First-principles data

r2SCAN run on Li3PH(BH4) [Cm] finished: crystallographic density Dx = 1.06 g cm⁻³, decomposition energy (negative if stable) = 12 meV atom⁻¹, E_coh = 3.03 eV/atom
r2SCAN run on ZnBe3Te4 [P-4m2, no. 115] finished: crystallographic density Dx = 5.20 g cm⁻³, decomposition energy (negative if stable) = 15 meV atom⁻¹, E_coh = 3.22 eV/atom
r2SCAN run on In2Sn17 [C2, no. 5] finished: crystallographic density Dx = 5.35 g cm⁻³, decomposition energy (negative if stable) = 65 meV atom⁻¹
r2SCAN+rVV10 run on MgZnTe2 [I-42d] finished: crystallographic density Dx = 4.66 g cm⁻³, decomposition energy (negative if stable) = 16 meV atom⁻¹, E_coh = 2.89 eV/atom
r2SCAN run on LiAgMoO4 [Imma, no. 74] finished: crystallographic density Dx = 5.10 g cm⁻³, decomposition energy (negative if stable) = 46 meV atom⁻¹, E_coh = 4.83 eV/atom
r2SCAN run on Rb4HgAs2 [R-3m, no. 166] finished: crystallographic density Dx = 3.84 g cm⁻³, decomposition energy (negative if stable) = -99 meV atom⁻¹, E_coh = 1.86 eV/atom
r2SCAN run on ScBe2 [P6/mmm] finished: crystallographic density Dx = 2.53 g cm⁻³, decomposition energy (negative if stable) = 113 meV atom⁻¹, E_coh = 3.93 eV/atom, electronic DOS g(EF) = 0.48 per eV per atom
r2SCAN run on LiAlF4 [C2/c] finished: crystallographic density Dx = 2.60 g cm⁻³, decomposition energy (negative if stable) = 13 meV atom⁻¹, E_coh = 5.09 eV/atom
r2SCAN+D4 run on LuSI [Pmmn, no. 59] finished: crystallographic density Dx = 5.62 g cm⁻³; vs experimental value: LuSI (hexagonal): density = 5.7 g/cm³ (X-ray density)
r2SCAN run on HfZrCu [P4/nmm] finished: crystallographic density Dx = 9.76 g cm⁻³, decomposition energy (negative if stable) = 0 meV atom⁻¹, E_coh = 5.46 eV/atom, electronic DOS g(EF) = 0.47 per eV per atom
r2SCAN run on Sr2LaSbO6 [P21/c, no. 14] finished: crystallographic density Dx = 5.85 g cm⁻³, decomposition energy (negative if stable) = -5 meV atom⁻¹, E_coh = 5.56 eV/atom; vs experimental value: Sr2LaSbO6 (cubic, Fm-3m): density = 5.91 g/cm³
r2SCAN run on thoreaulite (SnTa2O6) finished: crystallographic density Dx = 8.19 g cm⁻³, decomposition energy (negative if stable) = -31 meV atom⁻¹, E_coh = 6.73 eV/atom
r2SCAN+rVV10 run on KYO2 [P63/mmc] finished: crystallographic density Dx = 4.20 g cm⁻³, decomposition energy (negative if stable) = -151 meV atom⁻¹, E_coh = 5.81 eV/atom
r2SCAN run on Yb2InSn2 [Cmmm, no. 65] finished: crystallographic density Dx = 9.00 g cm⁻³, decomposition energy (negative if stable) = 16 meV atom⁻¹, E_coh = 3.21 eV/atom, electronic DOS g(EF) = 0.56 per eV per atom
PBE run on Ti2InB [P63/mmc, no. 194] finished: crystallographic density Dx = 5.60 g cm⁻³, decomposition energy (negative if stable) = 113 meV atom⁻¹, E_coh = 5.17 eV/atom, electronic DOS g(EF) = 0.64 per eV per atom
r2SCAN run on TiTa7 [I4/mmm, no. 139] finished: crystallographic density Dx = 15.19 g cm⁻³, E_coh = 7.52 eV/atom, electronic DOS g(EF) = 1.35 per eV per atom
r2SCAN run on PtAs [P63/mmc] finished: crystallographic density Dx = 12.61 g cm⁻³, E_coh = 4.53 eV/atom, electronic DOS g(EF) = 0.484 per eV per atom
r2SCAN+rVV10 run on NaTi2N3 [Cmc21] finished: crystallographic density Dx = 3.34 g cm⁻³, E_coh = 5.68 eV/atom
r2SCAN run on WC-type TaC finished: crystallographic density Dx = 13.86 g cm⁻³, E_coh = 8.05 eV/atom, electronic DOS g(EF) = 0.379 per eV per atom; vs experimental value: TaC (B1, Fm-3m): cohesive energy = 1635 kJ/mol; TaC (Fm-3m): density = 14.48 g/cm³ (theoretical (fully dense))
r2SCAN run on Sr2HfSnO6 [P21/m, no. 11] finished: crystallographic density Dx = 7.02 g cm⁻³, decomposition energy (negative if stable) = -5 meV atom⁻¹, E_coh = 6.10 eV/atom
r2SCAN run on Ba2CaTi3O9 [Cmm2] finished: crystallographic density Dx = 5.29 g cm⁻³, decomposition energy (negative if stable) = 28 meV atom⁻¹, E_coh = 6.45 eV/atom
r2SCAN+rVV10 run on InBF4 [Cmcm, no. 63] finished: crystallographic density Dx = 3.72 g cm⁻³, decomposition energy (negative if stable) = 8 meV atom⁻¹, E_coh = 4.81 eV/atom
r2SCAN run on Ti2O3 [Pbcn, no. 60] finished: crystallographic density Dx = 4.68 g cm⁻³, decomposition energy (negative if stable) = 72 meV atom⁻¹, E_coh = 6.67 eV/atom, electronic DOS g(EF) = 0.29 per eV per atom; vs experimental value: Ti2O3 (R-3c): density = 4.585 g/cm³ (X-ray density), cohesive energy = 6.7 eV per atom (heat of atomization of crystalline solid)
r2SCAN+rVV10 run on ZnNb2S4 [Pmc21, no. 26] finished: crystallographic density Dx = 4.83 g cm⁻³, decomposition energy (negative if stable) = 109 meV atom⁻¹, E_coh = 5.07 eV/atom